The (10-10) surface of 2H-SiC (P63mc) (5.3 Å film, hydrogen-capped) was studied in DFT-r2SCAN, where its surface energy relative to the bulk and H2 molecules equals 0.007 J/m².
The (11-20) surface of R8 Ge (R-3) (11.1 Å film, hydrogen-capped) was studied in DFT-PBE (remark: doubtful: it includes the strain energy of another functional's geometry), where its surface energy relative to the bulk and H2 molecules equals 0.525 J/m².
the c-silicon (111) surface (H-terminated 19.0 Å slab) was studied in PET-OMat-S (machine-learned potential), where its surface energy relative to the bulk and H2 molecules equals 0.061 J/m².
The (010) surface of SnSi2 (Imm2) (18.6 Å film, hydrogen-capped) was studied in DFT-r2SCAN (remark: doubtful: it includes the strain energy of another functional's geometry), where its surface energy relative to the bulk and H2 molecules equals 0.316 J/m².
Within SevenNet-l3i5 (machine-learned potential), a (001) slab of tin silicide (SnSi3) (Pmma, #51) (H-terminated 11.4 Å slab) is found to have a surface energy relative to the bulk and H2 molecules of 0.831 J/m².
Within DFT-PBE, the SnSiGe2 (11-20) surface (P3m1, #156) (H-terminated 8.2 Å slab) (remark: doubtful: it includes the strain energy of another functional's geometry) is found to have a surface energy relative to the bulk and H2 molecules of 0.296 J/m².
the SiGe (11-20) surface (P3m1, #156) (H-terminated 6.0 Å slab) was studied in DFT-PBE, where its surface energy relative to the bulk and H2 molecules equals 0.211 J/m².
the GeSi3 (010) surface (P21/m, #11) (H-terminated 7.8 Å slab) was studied in TPSS (remark: doubtful: it includes the strain energy of another functional's geometry), where its surface energy relative to the bulk and H2 molecules equals 0.120 J/m².
The (001) surface of alpha-Sn (Fd-3m) (8.3 Å film, hydrogen-capped) was studied in PET-OMAD-S (machine-learned potential), where its surface energy relative to the bulk and H2 molecules equals 0.642 J/m².
A (10-10) slab of tin germanide (SnGe) (P-3m1, #164) (H-terminated 7.6 Å slab) was studied in DFT-PBE, where its surface energy relative to the bulk and H2 molecules equals 0.259 J/m².